{"compound": "hydroxylated rutile SnO₂(110) with terminal OH groups at 4.7 per nm² and bridging OH groups at 4.7 per nm²", "system": "Ti atom (in Cl3Ti; bonded to 3 Cl, and to 2 O of the surface) of the adsorbed product of the step O-H* + TiCl4 → O-TiCl3* + HCl, θ = 0.78 nm⁻²", "method": "r²SCAN+rVV10", "remark": "the product may have lower forms", "shortest Ti–Cl bond length [Å]": 2.24, "maximum Ti–Cl bond length [Å]": 2.33, "closest Ti–O contact distance to the surface [Å]": 1.73, "maximum bond length r_max(Ti–O_surf) [Å]": 2.21, "height along the surface normal, measured from the adsorbate-free slab's topmost heavy atom [Å]": 1.4}